DFT results

Lu4SnC2P (P-6m2) by r2SCAN => incompressibility 93 GPa
triclinic Zr₂Hf₄Mg₃ (No. 2) by r2SCAN => incompressibility 78 GPa
cubic MnCrNb₂ (No. 225) by HSE06 => incompressibility 228 GPa
orthorhombic Y₄NS₃ (No. 65) by HSE06 => incompressibility 107 GPa
orthorhombic MoZrSi (No. 69) by PET-OMAD-S (machine-learned potential) => incompressibility 166 GPa
TaFeIrZn (F-43m) by MACE-MPA-0 (machine-learned potential) => incompressibility 223 GPa
cubic CuTi₃ (No. 223) by PBEsol => incompressibility 135 GPa
tetragonal Zn₂Pt₂Ba (No. 139) by PET-OMAD-S (machine-learned potential) => incompressibility 94 GPa